Within RPBE//rev-vdW-DF2, the decomposition of surface-bound BF$_3$ to surface-bound BF$_2$ and fluorine adatom on Ru(0001) (remark: the reactant is unbound in this method, so this means little) is found to have an activation barrier relative to the adsorbed reactant of 1.05 eV.